DFT results

* TaTi [P4/nmm], 2 + 2 superlattice: r²SCAN volume 18 Å³ per atom
* VCoIrSi3 [R3m], 1 + 1 superlattice: SevenNet-0 (machine-learned potential) (remark: doubtful: it relaxed to a cell whose proportions differ from the given one's by over 8%) formation energy -0.5 eV per atom
* Ti4GeB2P [P-6m2]: LDA density of states within about 0.4 eV of the Fermi level 0.494 states/eV per atom
* LiYbAg2SbP [P3m1, #156], (1+1) SL: PBEsol formation energy -0.5 eV per atom
* CuIrAl4 [P4/mmm, #123], (1+1) SL: r²SCAN density of states within about 0.4 eV of the Fermi level 0.400 states/eV per atom
* Sr2Y2CuAgSeSTe4 [Amm2, #38], (1+1) SL: MACE-MPA-0 (machine-learned potential) volume 28 Å³ per atom
* In2AsP [P4/nmm, #129], (2+2) SL: MACE-MPA-0 (machine-learned potential) shear modulus (Hill average) 30.08 GPa, Young's modulus (Hill average) 79.01 GPa, Poisson's ratio (Hill average) 0.313, longitudinal speed of sound in a polycrystal 4.204 km/s, transverse speed of sound in a polycrystal 2.192 km/s, elastic Debye temperature 259.6 K
* CsGeClBr2 [P4mm, #99]: HSE06 calculated band gap 1.0 eV